DFT results

1. amorphous InGaZnO4, Zn atom (bonded to 5 O; 3.63 Å from the defect) at an O vacancy holding one H (charge +1; as H on metal; the missing O was bonded to 3 In and 1 Ga; nearest metals In at 2.1 Å, In at 2.2 Å, Ga at 2.3 Å, In at 2.3 Å and Ga at 3.3 Å): HSE06 on r2SCAN geometries (remark: such values missed their lab check; a learned potential made the glass; the sign means little, as η is near 1) zinc-67 quadrupolar coupling C_Q -22.0 MHz